Computed values

Zr2FeCu3 (space group R-3m, No. 166) by PBEsol (remark: doubtful) => density 8.399 g/cc, avg. NN distance r_NN 2.583 Å, cell length a 4.867 Å, length of lattice vector c 12.40 Å, Cu-site bond length averaged over the 12 nearest neighbours 2.681 Å
ScLaO3 (space group R3c) by PBEsol => density 5.837 g/cc, avg. NN distance r_NN 2.126 Å, cell length a 5.731 Å, length of lattice vector c 13.91 Å, La-site bond length averaged over the 6 nearest neighbours 2.498 Å; vs measured: ScLaO3 (perovskite, Pnma): density 5.786 g/cm³ (from unit-cell volume)
SrSnTi2O6 (space group Amm2) by r²SCAN => density 5.350 g/cc, avg. NN distance r_NN 1.969 Å, cell length a 7.763 Å, lattice constant b 5.574 Å, length of lattice vector c 5.710 Å
Sr2PbTiO6 (space group P4/mmm, No. 123) by PBEsol => density 6.483 g/cc, avg. NN distance r_NN 2.138 Å, cell length a 4.079 Å, length of lattice vector c 8.102 Å, Pb-site bond length averaged over the 6 nearest neighbours 2.083 Å
CoNiO4 (space group Amm2, No. 38) by rev-vdW-DF2 => density 5.585 g/cc, avg. NN distance r_NN 1.852 Å, cell length a 3.849 Å, lattice constant b 2.779 Å, length of lattice vector c 10.10 Å, Ni-site bond length averaged over the 6 nearest neighbours 1.905 Å
CsScNb2O7 (space group P4/mmm, No. 123) by PBEsol => density 4.851 g/cc, avg. NN distance r_NN 2.079 Å, cell length a 3.827 Å, length of lattice vector c 11.12 Å, Sc-site bond length averaged over the 12 nearest neighbours 2.579 Å
L10 CoPt, antiferromagnetic order between adjacent (100) planes by PBEsol => density 16.45 g/cc, avg. NN distance r_NN 2.610 Å; vs measured: CoPt (phase not stated): density 15.7 g/cm³ (X-ray density)
ZrGeSi2N4O2 (space group P1) by PBE => density 3.568 g/cc, avg. NN distance r_NN 1.728 Å, cell length a 5.166 Å, lattice constant b 5.613 Å, length of lattice vector c 5.632 Å, Zr-site bond length averaged over the 4 nearest neighbours 2.044 Å
AlB7Sb8 (space group P-6m2, No. 187) by PBE+D3(BJ) => density 4.929 g/cc, avg. NN distance r_NN 2.178 Å, cell length a 7.615 Å, length of lattice vector c 7.224 Å, mean radius of the first coordination shell around the antimony site 2.172 Å
In5TlBi6 (space group P-4m2, No. 115) by PBEsol => density 9.642 g/cc, avg. NN distance r_NN 3.144 Å, cell length a 4.942 Å, length of lattice vector c 14.33 Å, Tl-site bond length averaged over the 4 nearest neighbours 3.172 Å
TiOS (space group P-4m2) by PBE+D3(BJ) => density 3.055 g/cc, avg. NN distance r_NN 2.056 Å, cell length a 3.363 Å, length of lattice vector c 9.223 Å, Ti-site bond length averaged over the 4 nearest neighbours 2.056 Å
Ga2Al3As4Bi (space group R3m, No. 160) by PBE => density 4.770 g/cc, avg. NN distance r_NN 2.511 Å, cell length a 4.149 Å, length of lattice vector c 51.08 Å, Bi-site bond length averaged over the 4 nearest neighbours 2.690 Å